At the v2-sregTM level, CuMoO4-III in P-1 (remark: not the ground state) shows a maximum spin magnetic moment on a single atom of 0.647 Bohr magnetons. At the optPBE-vdW level, a (0 1 0) slab of Fe2O7P2 in #12 (11.9 Å film) shows a maximum spin magnetic moment on a single atom of 3.625 Bohr magnetons. According to GGA-PBEsol, a (1 0 0) slab of K2O4OsRb in #119 (6.3 Å film) has a maximum spin magnetic moment on a single atom of 0.389 Bohr magnetons. At the HSE06 level, GdOPZn in #166 shows a maximum spin magnetic moment on a single atom of 6.850 Bohr magnetons.